orthorhombic Pd3Ni5 in Cmmm by MACE-MPA-0 (machine-learned potential) -> compression modulus 184 GPa